Simulation summary

rhombohedral CaPd4Zn2Al in R-3m by r²SCAN -> nearest neighbours (Pd–Al) 2.42 Å, nearest neighbours (Pd–Zn) 2.56 Å, nearest neighbours (Ca–Pd) 3.00 Å
monoclinic W2(PO4)3 in P21/c by r2SCAN+U -> nearest neighbours (P–O) 1.50 Å, nearest neighbours (W–O) 1.89 Å